First-principles data

| formula | system | functional | remark | result |
|---|---|---|---|---|
| a-Ta2O5 (4.7 OH/nm²) | tetrakis(dimethylamido)hafnium adsorbed on a full inhibitor layer of aniline (bound by aniline + OH* → C6H6N* + H2O; 3.9 per nm²), 1.27 nm² supercell | r²SCAN+rVV10 | not checked against measurements; one patch of a glass that a learned potential made; the slab has a lower form | molecular adsorption energy (negative if bound) -0.75 eV |
| amorphous form of InGaZnO4 | O atom (bonded to 2 In and 2 Zn; 2.98 Å from the defect) at interstitial H (charge -1; as H on metal; nearest metals In at 1.9 Å, Zn at 2.1 Å, Ga at 2.1 Å, Zn at 2.3 Å and In at 3.1 Å) | r2SCAN | not checked against measurements; a learned potential made the glass; usually not the lowest form at this charge; without the cell's charged background, about 0.2 eV higher per unit of positive charge; with the core hole its sign may differ | initial-state O 1s binding-energy shift (relative to its element's mean in the defect-free film) 0.22 eV; initial-state O 1s binding-energy shift (relative to the same atom without the defect) -0.14 eV |